Simulation summary

Crystal	Case	Functional	Remark	Zr 3d5/2 BE shift from the substrate signal [eV]
clean monoclinic ZrO₂(1̄11) surface	surface Zr atom (bonded to 6 O and H; 1.3 Å below the adsorbate-free surface's top heavy atom) beside intact adsorbed HfCp(NMe2)3, surface coverage 0.75 nm⁻²	PBEsol ΔSCF on r²SCAN+rVV10 geometries	its lab check passed, but had no case like this; less sure, as electrons probably drifted into a level that the hole pulls down; less sure for a transition metal in a compound	0.12